When ZrMoWO8 [P3m1] is calculated with r2SCAN+D3(BJ) (remark: doubtful: the cell and its end members may not have kept one structure), the energy of mixing from ZrMo2O8 and ZrW2O8 in the P-3m1 structure is 0.239 meV/atom.